r2SCAN+SOC run on TaO2F (Imma) finished: calculated band gap = 2.95 eV; vs measured: TaO2F (Pm-3m): optical gap 4.1 eV (powder, diffuse reflectance)
PBEsol+SOC run on Ba2SbZnN (P4/mmm) finished: density of states within about 0.2 eV of the Fermi level = 0.547 states/eV per atom
DFT-r2SCAN run on LiRh2In (No. 225) finished: volume = 14.8 Å³/atom
MACE-MPA-0 (machine-learned potential) run on AlSnSeS (Ima2) finished: energy of formation = -0.69 eV/atom